According to r2SCAN, a (110)-oriented Al3Au3Ni2 surface (#99) (film 6.9 angstroms in thickness) has a γ_surf of 0.98 J/m^2. At the PBE level, a (010)-oriented In2O3 surface (#60) (film 5.6 angstroms in thickness) shows a γ_surf of 1.16 J/m^2. At the PBE level, a (0001)-oriented O2Sn surface (#152) (film 10.4 angstroms in thickness) shows a γ_surf of 0.64 J/m^2. Experimentally, Fe (phase not stated) has a mean surface energy of 2.08 J/m² (at melting point). At the PW91 level, the (111) surface of Fe (Fm-3m) (17.7 Å film) (remark: doubtful: it includes the strain energy of another functional's geometry) shows a γ_surf of 2.73 J/m^2. At the LDA level, a (001)-oriented tetragonal O4PbW surface (film 8.7 angstroms in thickness) shows a γ_surf of 0.46 J/m^2. According to PET-OMat-S (machine-learned potential), a (100)-oriented Fe2GaN surface (#4) (film 12.2 angstroms in thickness) has a γ_surf of 0.34 J/m^2. At the LDA level, a (100)-oriented Mg2N4SiSn surface (#82) (film 4.7 angstroms in thickness) (remark: doubtful: it includes the strain energy of another functional's geometry) shows a γ_surf of 1.88 J/m^2. At the PBE level, a (11-20)-oriented N2SiZn surface (#156) (film 13.8 angstroms in thickness) shows a γ_surf of 0.83 J/m^2. At the PBE level, a (100)-oriented GaInSTe surface (#31) (film 8.2 angstroms in thickness) (remark: doubtful: it includes the strain energy of another functional's geometry) shows a γ_surf of 0.06 J/m^2. According to PET-OMat-S (machine-learned potential), a (010)-oriented FeLa2O2S2 surface (#12) (film 7.8 angstroms in thickness) has a γ_surf of 0.82 J/m^2. At the PBEsol level, a (010)-oriented Al3Cu surface (#12) (film 5.6 angstroms in thickness) shows a γ_surf of 1.16 J/m^2. According to PBEsol, a (11-20)-oriented LuO3Y surface (#156) (film 7.2 angstroms in thickness) has a γ_surf of 1.56 J/m^2. According to PBEsol, a (110)-oriented GaO4Ta surface (#141) (film 9.1 angstroms in thickness) has a γ_surf of 0.98 J/m^2. At the PBEsol level, a (100)-oriented famatinite-type Cu3SbSe4 surface (film 5.6 angstroms in thickness) shows a γ_surf of 0.54 J/m^2. According to PBE, a (010)-oriented NbO8Sc2Ta surface (#65) (film 3.5 angstroms in thickness) has a γ_surf of 0.86 J/m^2. At the PBE level, a (010)-oriented ordered Ge0.5Si0.5O2 surface (#65) (film 6.2 angstroms in thickness) shows a γ_surf of 0.69 J/m^2. According to PBEsol, a (010)-oriented ordered Sn0.5Ge0.5O2 surface (#65) (film 9.8 angstroms in thickness) has a γ_surf of 1.20 J/m^2. According to PBE, a (11-20)-oriented Al2As2Ga3P3 surface (#160) (film 3.9 angstroms in thickness) (remark: doubtful: it includes the strain energy of another functional's geometry) has a γ_surf of 0.57 J/m^2. According to r2SCAN+D3(BJ), the (10-10) surface of wurtzite AlP (P63mc) (13.4 Å film) (remark: doubtful: it includes the strain energy of another functional's geometry) has a γ_surf of 1.06 J/m^2. According to PET-OMat-S (machine-learned potential), a (110)-oriented NiS surface (#225) (film 13.2 angstroms in thickness) has a γ_surf of 0.59 J/m^2. At the PBE level, a (11-20)-oriented BrCl4Na4Tl surface (#166) (film 4.1 angstroms in thickness) (remark: doubtful: it includes the strain energy of another functional's geometry) shows a γ_surf of 0.18 J/m^2. According to PET-OMat-S (machine-learned potential), the (110) surface of Ni3Cd2Sn2 (C2/m) (8.0 Å film) has a γ_surf of 0.91 J/m^2. At the r2SCAN+rVV10 level, the (110) surface of MnP-type NiSi (Pnma) (5.6 Å film) shows a γ_surf of 2.35 J/m^2. At the PBE level, a (001)-oriented MoNbW surface (#63) (film 4.6 angstroms in thickness) shows a γ_surf of 2.71 J/m^2.